{"compound": "monoclinic Mn1 S6 Ti2 Tl2", "space_group": "C2/m", "method": "DFT (r2SCAN)", "energy above hull (E_hull) [meV per atom]": 12, "cohesion energy [eV atom⁻¹]": 4.29, "theoretical density [g cm⁻³]": 5.00, "energy of formation including the spin-orbit interaction [eV atom⁻¹]": -1.128}